- barium nickel oxide (Ba3NiO5) (space group No. 140): r2SCAN net spin moment 0.44 μB per atom
- mercury cadmium oxide (HgCdO2) (space group No. 166): r²SCANh net spin moment 0.00 μB per atom
- Ho3NiPt2Sn3 intermetallic (space group No. 189): PBE formation energy per atom -0.97 eV per atom
- Li2Y3Mg intermetallic (space group No. 166), spin polarization neglected: r2SCAN density 3.11 g/cm^3, energy of cohesion 2.76 eV per atom, DOS at the Fermi level 1.441 per eV per atom
- NaGe2MoO6 (space group No. 2): r2SCAN formation energy per atom -1.86 eV per atom
- MgZrS2 (space group R-3m), no spin: r2SCAN incompressibility 106 GPa
- LiBS2O8 (space group No. 81): r2SCAN r2SCAN-calculated ε_inf 2.34
- actinium oxide iodide (AcOI) (space group No. 129): r²SCAN+rVV10 density 7.35 g/cm^3, energy relative to competing phases -191 meV per atom, energy of cohesion 5.82 eV per atom
- neptunium cobalt silicide (NpCoSi2) (space group No. 63): r2SCAN calculated electronic band gap 0.00 eV
- Pa3NbS4 (space group Pm-3m): r2SCAN atomic volume 19.8 A^3/atom
- thorium carbide (ThC7) (space group No. 12): r²SCAN+rVV10 formation energy per atom -0.08 eV per atom
- niobium osmium silicide (Nb3Os5Si4) (space group No. 6): PBE atomic volume 14.8 A^3/atom